First-principles data

Calculations on an O atom (neighbours Ga at 1.80 Å (which has 4 O), Ga at 1.81 Å (4 O), In at 2.60 Å (6 O)) in amorphous In-Ga-Zn oxide (In:Ga:Zn = 2:1:1) (defect-free, quenched sample 2, 1 eV broadening, energy scale calibrated to ZnO's measured peak) with r2SCAN with half a core hole (remark: not checked against measurements; a learned potential made the glass) yield a X-ray absorption cross-section σ at O K-edge peak 1 of 3 of 1.18 Mb, a σ_peak (O K-edge, 2nd of 3 peaks) of 0.90 Mb and an O K-edge absorption cross section at the 3rd of 3 peaks of 0.60 Mb.

With LAK with a full core hole on r2SCAN geometries, we obtain for an O atom (neighbours Zn at 1.98 Å (which has 4 O), In at 2.14 Å (6 O), In at 2.23 Å (6 O), In at 2.24 Å (6 O)) in amorphous 3:1:2 indium-gallium-zinc oxide (defect-free, quenched sample 2, 1 eV broadening, energy scale calibrated to ZnO's measured peak) (remark: not checked against measurements; a learned potential made the glass) a X-ray absorption cross-section σ at O K-edge peak 1 of 4 of 1.02 Mb, a σ_peak (O K-edge, 2nd of 4 peaks) of 0.72 Mb, an O K-edge absorption cross section at the 3rd of 4 peaks of 0.62 Mb and an O K-edge XAS peak cross-section (peak 4 of 4) of 0.36 Mb.

Calculations on an O atom (neighbours Ga at 1.83 Å (which has 4 O), Zn at 1.93 Å (4 O), In at 2.10 Å (5 O)) in a-InGaZnO₄ obtained at a quenching rate of 270 K ps⁻¹ (defect-free, quenched sample 1, 1 eV broadening, energy scale calibrated to ZnO's measured peak) with r2SCAN with a full core hole (remark: not checked against measurements; a learned potential made the glass) yield a X-ray absorption cross-section σ at O K-edge peak 1 of 2 of 0.94 Mb and a σ_peak (O K-edge, 2nd of 2 peaks) of 1.07 Mb.

With r2SCAN with a full core hole, we obtain for an O atom (neighbours Zn at 1.97 Å (which has 4 O), In at 2.09 Å (5 O), In at 2.20 Å (6 O), In at 2.20 Å (6 O)) in amorphous 10:1:1 indium-gallium-zinc oxide (defect-free, quenched sample 2, 1 eV broadening, energy scale calibrated to ZnO's measured peak) (remark: not checked against measurements; a learned potential made the glass) a X-ray absorption cross-section σ at O K-edge peak 1 of 2 of 1.23 Mb and a σ_peak (O K-edge, 2nd of 2 peaks) of 0.78 Mb.

Calculations on an O atom (neighbours In at 2.15 Å (which has 5 O), In at 2.16 Å (5 O), In at 2.30 Å (6 O), In at 2.33 Å (6 O); 1.95 Å from the defect) at an O vacancy (charge +2; the missing O was bonded to 4 In; nearest metals In at 2.0 Å, In at 2.2 Å, In at 2.3 Å, In at 3.0 Å and Ga at 3.2 Å) in amorphous In-Ga oxide (In:Ga = 3:1) (1 eV broadening, energy scale calibrated to ZnO's measured peak) with r2SCAN with half a core hole (remark: not checked against measurements; a learned potential made the glass) yield a X-ray absorption cross-section σ at O K-edge peak 1 of 3 of 1.37 Mb, a σ_peak (O K-edge, 2nd of 3 peaks) of 0.93 Mb and an O K-edge absorption cross section at the 3rd of 3 peaks of 0.46 Mb.

With LAK with a full core hole on r2SCAN geometries, we obtain for an O atom (neighbours Ga at 1.84 Å (which has 4 O), In at 2.09 Å (5 O), In at 2.14 Å (6 O)) in amorphous In-Ga-Zn oxide (In:Ga:Zn = 5:1:3) (defect-free, quenched sample 2, 1 eV broadening, energy scale calibrated to ZnO's measured peak) (remark: not checked against measurements; a learned potential made the glass) a X-ray absorption cross-section σ at O K-edge peak 1 of 3 of 1.16 Mb, a σ_peak (O K-edge, 2nd of 3 peaks) of 0.92 Mb and an O K-edge absorption cross section at the 3rd of 3 peaks of 0.61 Mb.

Calculations on an O atom (neighbours Ga at 1.88 Å (which has 5 O), Zn at 1.99 Å (4 O), In at 2.09 Å (5 O)) in amorphous 2:1:2 indium-gallium-zinc oxide (defect-free, quenched sample 1, 1 eV broadening, energy scale calibrated to ZnO's measured peak) with r2SCAN with a full core hole (remark: not checked against measurements; a learned potential made the glass) yield a X-ray absorption cross-section σ at O K-edge peak 1 of 3 of 0.89 Mb, a σ_peak (O K-edge, 2nd of 3 peaks) of 0.96 Mb and an O K-edge absorption cross section at the 3rd of 3 peaks of 0.56 Mb.

Calculations on an O atom (neighbours In at 2.11 Å (which has 5 O), In at 2.18 Å (5 O), In at 2.28 Å (5 O), In at 2.46 Å (6 O)) in non-crystalline In-Zn oxide of metal composition In:Zn = 1:1 (defect-free, quenched sample 3, 1 eV broadening, energy scale calibrated to ZnO's measured peak) with r2SCAN with half a core hole (remark: not checked against measurements; a learned potential made the glass) yield a X-ray absorption cross-section σ at O K-edge peak 1 of 2 of 1.12 Mb and a σ_peak (O K-edge, 2nd of 2 peaks) of 0.30 Mb.